DFT results

Within r2SCAN+rVV10, trimethyl(pyrrolidino)silane adsorbed on bare β-Mo2N(001) (undissociated, 0.69 molecules/nm²) (remark: the surface is metastable, as it has a lower form) is found to have a shortest bond length between an N atom of the adsorbate and an Mo atom of the surface of 2.45 Å, a largest Si-N bond length change upon adsorption of 0.079 Å, a largest C-N bond length change upon adsorption of 0.049 Å and a largest C-H bond length change upon adsorption of 0.012 Å.
Within vdW-DF2, NMe3 adsorbed on bare Mo(110) (undissociated, 0.89 molecules/nm²) is found to have a shortest bond length between an N atom of the adsorbate and an Mo atom of the surface of 2.59 Å.
Within rev-vdW-DF2, the SiHN(CH₃)₂–MoSi₂(110) adsorption system (tetragonal substrate, molybdenum/silicon surface termination) is found to have a closest N(ads)–Mo(surf) contact of 2.34 Å, a d_min(Si_ads-Si_surf) of 2.30 Å, a closest Si(ads)–Mo(surf) contact of 2.84 Å, an internal C-N bond length of the adsorbate of 1.48 Å, an internal N-Si bond length of the adsorbate of 1.84 Å and an internal Si-H bond length of the adsorbate of 1.51 Å.
Within rev-vdW-DF2, NO adsorbed on the (110) facet of Mo₃Si with Si as the terminating layer is found to have a closest N(ads)–Mo(surf) contact of 1.84 Å and an internal N-O bond length of the adsorbate of 1.18 Å.